DFT results

bare (111)-oriented rhodium surface, surface Rh atom (bonded to 9 Rh, and to Al of the adsorbate; level with the adsorbate-free surface's top heavy atom) beside the adsorbed product of the step AlMe3 → AlMe2* + Me*, coverage 1.01 per nm² | r²SCAN ΔSCF on r²SCAN+rVV10 geometries (remark: its lab check passed, but had no case like this; the product may have lower forms) | Rh 3d5/2 binding energy (referenced to the Fermi level, calibrated to one measured line) 306.88 eV | Rh 3d5/2 core-level shift with respect to the substrate line -0.34 eV | Rh 3d5/2 XPS shift due to initial-state effects, measured from the substrate's own peak -0.52 eV | final-state contribution to the Rh 3d5/2 core-level shift relative to the substrate peak 0.18 eV